Mo3Fe8Ir (P3m1, No. 156); r²SCAN; shear modulus of elasticity: 84.0 GPa; tensile modulus: 220 GPa; ν: 0.31; mass density: 10 g/cm³; hydrostatic bulk modulus: 193 GPa; A_U: 0.12